First-principles data

Within PW91, the (110) surface of β-HgS [F-43m] (10.4 Å film) is found to have an electron affinity of 4.81 eV.

Within PET-OMat-S (machine-learned potential), Ta3B2 [P4/mbm] is found to have a volume of 12.7 Å³ per atom.